| Compound | System | Functional | Remark | ¹¹⁵In nuclear quadrupole coupling constant (C_Q) [MHz] |
|---|---|---|---|---|
| amorphous-phase InGaZnO4 | In atom (bonded to 5 O; 3.28 Å from the defect) at interstitial H (charge -1; as a hydroxyl; nearest metals Zn at 2.4 Å, In at 2.6 Å, In at 2.6 Å, Zn at 2.8 Å and In at 3.2 Å) | HSE06 on r2SCAN geometries | such values missed their lab check, which had only other elements; a learned potential made the glass; it may ionize in a larger cell; metals trap two of the electrons, and in HSE06 such forms are almost never as stable as charge +1; includes a lasting rearrangement of the glass | -113 |